{"compound": "C6H20Br2N2O2", "space_group": "P-1", "method": "r2SCAN+rVV10", "theoretical direct band gap [eV]": 5.48}
{"compound": "Rb2NaRhH6", "space_group": "P-3m1", "method": "HSE", "theoretical direct band gap [eV]": 4.51, "theoretical energy gap including spin-orbit interaction [eV]": 4.38}
{"compound": "Fr2KRuF6", "space_group": "Fm-3m", "method": "HSE", "theoretical direct band gap [eV]": 2.66}
{"compound": "Yb2Cu3(TeO3)4Cl4", "space_group": "P-1", "method": "r2SCAN+rVV10", "theoretical direct band gap [eV]": 0.40, "theoretical energy gap including spin-orbit interaction [eV]": 0.44}
{"compound": "Rb2LiDyCl6", "space_group": "P21/c", "method": "HSE", "remark": "4f levels left out", "theoretical direct band gap [eV]": 6.55}
{"compound": "Ba2NpTiO6", "space_group": "Fm-3m", "method": "HSE", "theoretical direct band gap [eV]": 2.80}
{"compound": "Fr3MoF8", "space_group": "I-42m", "method": "HSE", "theoretical direct band gap [eV]": 3.82}
{"compound": "YP5", "space_group": "P21/m", "method": "GW (G0W0 from r2SCAN)", "theoretical direct band gap [eV]": 1.38, "quasiparticle residue at the top of the valence band": 0.76, "quasiparticle residue at the bottom of the conduction band": 0.78, "theoretical energy gap including spin-orbit interaction [eV]": 0.78, "theoretical minimum direct band gap with spin-orbit coupling [eV]": 1.38}